When GdPtCu$_{3}$Zn (P-6m2) is calculated with r2SCAN, the maximum local moment m$_{max}$ is 7.07 Bohr magnetons, the magnetic polarization J is 0.00 T, the magnitude of the spin polarisation P at the Fermi energy is 0.0 % and the E(lowest non-FM order) − E(FM) is -2 meV per magnetic atom.

When ScTi$_{3}$N$_{5}$ (Cm) is calculated with r2SCAN+rVV10, the formation energy is -1.83 eV per atom.

We ran r2SCAN on Mn2Ni3AuIn2 (P-4m2) and found that its maximum local moment m$_{max}$ is 3.90 Bohr magnetons, its magnetic polarization J is 0.94 T, its magnitude of the spin polarisation P at the Fermi energy is 22 % and its E(lowest non-FM order) − E(FM) is 17.4 meV per magnetic atom.

We ran r2SCAN+rVV10 on RbNi$_{3}$O$_{6}$ (Cmcm) and found that its atomic volume is 13.6 Å^3/atom.